Calculated properties

crystal, symmetry, system, functional, remark, result
(001)-oriented IrV11 surface, Immm, 12.5 Å film, r2SCAN+SOC, doubtful: it includes the strain energy of another functional's geometry, γ_surf 2.9 J/m2
ZnNiRhSc, F-43m, "neutral Rh-on-Sc antisite defect, 32-atom cell, from the pure elements", PET-MAD-S 1.6 (machine-learned potential), -, defect formation enthalpy ΔHf 2.1 eV
(100)-oriented Pt8Fe surface, I4/mmm, 8.3 Å film, MACE-MPA-0 (machine-learned potential), -, γ_surf 2.1 J/m2
Nb2SrKO6F, Immm, "Hf replacing Nb, 1 in 8", r2SCAN+D3(BJ)-ATM, "doubtful: the moment doesn't fit the electron count, so bands are partly filled on this k-mesh", total spin magnetic moment of the cell 0.556 Bohr magnetons; largest local spin magnetic moment μ_spin 0.248 Bohr magnetons
CaSrBa2S4, P2/m, "Cl replacing S (next to 3 Ba, 1 Ca and 2 Sr), 1 in 16", HSE06, -, calculated maximum gap around the Fermi energy 3.053 eV; calculated HOMO-LUMO gap 0.000 eV
Mo2RhNi, I4/mmm, -, PBEsol, -, V/N 14 Å3/atom
Nb2HfSe6, C2/m, "2D sheet, 1 layer", rVV10, -, cleaving energy 0.5 J/m2
Ag3Pt3Te8, R-3m, "neutral Pt self-interstitial, 28-atom cell", PBEsol, -, density of states within about 0.4 eV of the Fermi energy 0.492 states/eV per atom
(100)-oriented Ni2LaGeN surface, Cmcm, 7.3 Å film, r2SCAN, -, mean nearest-neighbor separation 2.081 Å; film thickness measured between the outermost atomic centers 5.676 Å; minimum interatomic distance 1.753 Å
AuAgLa3, Cmcm, -, r2SCAN, -, formation energy from the elements -0.4 eV/atom
TiHfMg2O6, R3, -, SevenNet-0+D3(BJ) (machine-learned potential), -, incompressibility 168 GPa
W2Mo4Si3, C2, -, TPSS, doubtful: it includes the strain energy of another functional's geometry, W2Si–Mo2Si mixing energy (P-31m endmembers as reference) -6.221 meV per atom